When Hf1 O4 V1 (P21/c, monoclinic) is calculated with HSE06, the theoretical E_gap is 2.6 eV. When Gd2S3-type yttria is calculated with HSE06, the theoretical E_gap is 4.3 eV. In the lab, Y2O3 (cubic, Ia-3) shows a band gap of 5.6 eV. When the (110) surface of Br5 In1 Tl4 (I4/m, tetragonal) (14.6 Å thick) is calculated with HSE06, the theoretical E_gap is 2.9 eV. When SrMgCuF8 (Cm) is calculated with HSE06, the theoretical E_gap is 1.6 eV. We ran vdW-DF3-opt1 on a film with its surfaces parallel to the (101) planes of Mg5 Zr4 (film thickness ca. 8 Å, Miller indices {103} referred to the underlying tetragonal lattice) and found that its theoretical E_gap is 0.0 eV. When InGa3N2As2 (Cm) is calculated with r2SCAN, the theoretical E_gap is 0.0 eV. We ran PBEsol on Fe1 La2 Os1 Si4 (Pm, monoclinic) and found that its theoretical E_gap is 0.0 eV. We ran HSE06 on the (100) surface of C1 Ge2 Si2 (Imm2, orthorhombic) (5.4 Å thick) and found that its theoretical E_gap is 0.0 eV.